We ran GGA-PBE on LiSrSb (lithium strontium antimonide) [P-62m] and found that its density ρ is 4.19 g/cm3, its decomposition energy ΔE_d (compound minus competing phases) is 27 meV per atom and its cohesive energy E_c is 2.91 eV/atom. When CsRb2LuTa2O8 [P-3m1] is calculated with r²SCAN, the density ρ is 6.04 g/cm3 and the cohesive energy E_c is 6.10 eV/atom. We ran r²SCAN on CsCuTe (cesium copper telluride) [P63/mmc] and found that its density ρ is 5.33 g/cm3 and its cohesive energy E_c is 2.98 eV/atom. When SrFe2O4 [I-4] is calculated with r2SCAN+U, the density ρ is 3.92 g/cm3 and the decomposition energy ΔE_d (compound minus competing phases) is 79 meV per atom. When Rb2PbO2F2 [Pbam] is calculated with r²SCAN, the density ρ is 5.63 g/cm3, the decomposition energy ΔE_d (compound minus competing phases) is 56 meV per atom and the cohesive energy E_c is 3.68 eV/atom. When ZrOTe [Cmcm] is calculated with r2SCAN+rVV10, the density ρ is 6.21 g/cm3, the decomposition energy ΔE_d (compound minus competing phases) is 35 meV per atom and the cohesive energy E_c is 6.17 eV/atom. When CuTaF6 (copper tantalum fluoride) [I4/m] is calculated with r²SCAN, the density ρ is 4.61 g/cm3, the decomposition energy ΔE_d (compound minus competing phases) is 67 meV per atom and the cohesive energy E_c is 5.04 eV/atom. When RbNaSiF6 [P42/mmc] is calculated with r²SCAN, the density ρ is 3.14 g/cm3, the decomposition energy ΔE_d (compound minus competing phases) is 40 meV per atom and the cohesive energy E_c is 4.65 eV/atom. We ran r²SCAN on yttrium sesquisulfide [Pnma] and found that its density ρ is 4.20 g/cm3, its decomposition energy ΔE_d (compound minus competing phases) is 17 meV per atom and its cohesive energy E_c is 5.81 eV/atom. In the lab, Y2S3 (P21/m) shows a cohesive energy of 5.91 eV per atom (heats of formation). In the lab, Y2S3 (monoclinic, P21/m) shows a density of 3.87 g/cm³ (theoretical density). When SrCu2As2 [I4/mmm] is calculated with GGA-PBE, the density ρ is 6.23 g/cm3, the decomposition energy ΔE_d (compound minus competing phases) is 17 meV per atom, the cohesive energy E_c is 3.43 eV/atom and the electronic DOS g(E_F) is 0.41 per eV per atom. When magnesium ferrite [R-3m] is calculated with r²SCAN, the density ρ is 4.48 g/cm3, the decomposition energy ΔE_d (compound minus competing phases) is 41 meV per atom and the cohesive energy E_c is 5.24 eV/atom. When MgFe2O4 (cubic, Fd-3m) is measured, the density is 4.52 g/cm³. When PtTcF8 (platinum technetium fluoride) [C2] is calculated with r²SCAN, the density ρ is 5.67 g/cm3 and the cohesive energy E_c is 3.81 eV/atom. We ran r²SCAN on Mo5B2P [I4/mcm] and found that its density ρ is 8.94 g/cm3, its decomposition energy ΔE_d (compound minus competing phases) is 1 meV per atom, its cohesive energy E_c is 5.93 eV/atom and its electronic DOS g(E_F) is 0.60 per eV per atom. When LaScF6 (lanthanum scandium fluoride) [Fm-3m] is calculated with r2SCAN+U, the density ρ is 2.99 g/cm3 and the decomposition energy ΔE_d (compound minus competing phases) is 98 meV per atom. When Cs2PdBr4Cl2 [I4/mmm] is calculated with r2SCAN+rVV10, the density ρ is 4.46 g/cm3, the decomposition energy ΔE_d (compound minus competing phases) is 3 meV per atom and the cohesive energy E_c is 2.90 eV/atom. We ran r²SCAN on aluminium arsenate [Pnc2] and found that its density ρ is 5.21 g/cm3, its decomposition energy ΔE_d (compound minus competing phases) is 53 meV per atom and its cohesive energy E_c is 5.09 eV/atom. Experimentally, AlAsO4 (P3121) has a density of 3.25 g/cm³. When rock-salt rubidium iodide [Fm-3m] is calculated with GGA-PBE, the density ρ is 3.36 g/cm3, the decomposition energy ΔE_d (compound minus competing phases) is -988 meV per atom and the cohesive energy E_c is 2.56 eV/atom. Experimentally, it has a density of 3.55 g/cm³ (NaCl type) and a cohesive energy of 125 kcal/mol (six-coordinate structure). We ran r2SCAN+rVV10 on KAgCu2Te2 [C2/m] and found that its density ρ is 6.07 g/cm3 and its cohesive energy E_c is 3.30 eV/atom. We ran GGA-PBE on Rb2CoS2 [Ibam] and found that its density ρ is 3.41 g/cm3, its decomposition energy ΔE_d (compound minus competing phases) is 43 meV per atom and its cohesive energy E_c is 3.32 eV/atom. We ran r²SCAN on layered perovskite Rb2La2Ti3O10 and found that its density ρ is 5.38 g/cm3, its decomposition energy ΔE_d (compound minus competing phases) is -17 meV per atom and its cohesive energy E_c is 6.35 eV/atom. We ran r2SCAN+rVV10 on Pd2S3Cl [C2/m] and found that its density ρ is 4.84 g/cm3, its decomposition energy ΔE_d (compound minus competing phases) is 29 meV per atom and its cohesive energy E_c is 3.66 eV/atom. When SrAuP (strontium gold phosphide) [P63/mmc] is calculated with GGA-PBE, the density ρ is 7.41 g/cm3, the decomposition energy ΔE_d (compound minus competing phases) is -143 meV per atom, the cohesive energy E_c is 3.65 eV/atom and the electronic DOS g(E_F) is 0.08 per eV per atom. When Hf4Co7Ge6 (hafnium cobalt germanide) [Im-3m] is calculated with GGA-PBE, the density ρ is 10.74 g/cm3, the decomposition energy ΔE_d (compound minus competing phases) is -55 meV per atom, the cohesive energy E_c is 5.47 eV/atom and the electronic DOS g(E_F) is 0.50 per eV per atom. When YHf4C5 (yttrium hafnium carbide) [I4/m] is calculated with r²SCAN, the density ρ is 10.92 g/cm3, the decomposition energy ΔE_d (compound minus competing phases) is 102 meV per atom, the cohesive energy E_c is 7.62 eV/atom and the electronic DOS g(E_F) is 0.26 per eV per atom.